At the r²SCAN level, the Al-Co complex formed by replacing two Cu atoms with one Al and one Co in Cu (space group Fm$\bar{3}$m) (supercell of 108 sites, pair distance 3.57 Å, ideal sites 3.57 Å apart, 4 shared host neighbours) shows a shortest cobalt-copper distance of 2.53 Å and a displacement of Co from the ideal lattice site of 0.00 Å.